First-principles data

[GGA-PBEsol] β-Si₃N₄(0001) with NH₂ and NH coverages of 6.0 and 6.0 nm⁻², band of the antisymmetric N-H stretch of NH2 bonded to Si (one mode per cell) at the reacting site after the step Ru(chd)(CO)3 → Ru(chd)(CO)2* + CO (chd = 1,3-cyclohexadiene), cell area 1.5 nm² (remark: such values missed their lab check in r2SCAN+rVV10; the product may have lower forms): harmonic wavenumber = 3482 cm-1
[G0W0@ωB97X-D3(BJ)//ωB97X-D3(BJ)] gaseous CuCl(NH2), name: amidochlorocopper (remark: not checked against measurements): binding energy of occupied level 19 (counted from the highest, with levels of like energy grouped) = 28.1 eV